According to DFT-PBEsol, Al5 Co1 Fe4 (P4/mmm, #123) has a formation energy of -0.4 eV atom⁻¹.
According to DFT (r2SCAN), Br6 Cd1 Os1 (R-3, #148) has a formation energy of -0.6 eV atom⁻¹.
According to PET-OMAD-S (machine-learned potential), B2 N1 P1 (Pmn2_1, #31) has a formation energy of -0.4 eV atom⁻¹.
At the PET-OMat-S (machine-learned potential) level, ordered HfCuGe0.5Si0.5Sb (P-4m2, #115) shows a formation energy of -0.3 eV atom⁻¹.
According to DFT (r2SCAN), Pb2SnI6 (R-3m) (remark: doubtful: it includes the strain energy of another functional's geometry) has a formation energy of -0.9 eV atom⁻¹.
According to DFT-PBEsol, ordered Sr0.5Ca0.5NiO2 (I4/mmm, #139) (remark: doubtful) has a formation energy of -1.9 eV atom⁻¹.
At the SCAN level, Ag1 Ni3 (Pm-3m, #221) (remark: doubtful: it includes the strain energy of another functional's geometry) shows a formation energy of 0.3 eV atom⁻¹.
According to rSCAN, Cl6 K1 V1 (F-43m, #216) (remark: doubtful: it includes the strain energy of another functional's geometry) has a formation energy of -1.4 eV atom⁻¹.
At the r²SCAN+D3(BJ) level, S8 Sn1 W2 (P-3m1, #164) shows a formation energy of -0.2 eV atom⁻¹.
According to DFT (r2SCAN), ordered MoPdGe0.5Si0.5 (Pmc2_1, #26) has a formation energy of -0.2 eV atom⁻¹.
At the PET-OMat-S (machine-learned potential) level, V3C (Pnma) shows a formation energy of -0.3 eV atom⁻¹.
At the DFT (r2SCAN) level, Si1 Te3 Tl1 (C2/m, #12) (remark: doubtful: it includes the strain energy of another functional's geometry) shows a formation energy of -0.1 eV atom⁻¹.
At the r²SCAN+rVV10 level, Al2 B5 N4 Sb3 (R3m, #160) shows a formation energy of 0.1 eV atom⁻¹.
At the WC level, In2Se (Pnnm) (remark: doubtful: it includes the strain energy of another functional's geometry) shows a formation energy of -0.3 eV atom⁻¹.
According to rSCAN, Bi1 Ga2 Sb1 (P-4m2, #115) (remark: doubtful: it includes the strain energy of another functional's geometry) has a formation energy of -0.1 eV atom⁻¹.
According to DFT-PBEsol, Hf2 O9 Pb3 Zr1 (Cm, #8) has a formation energy of -2.6 eV atom⁻¹.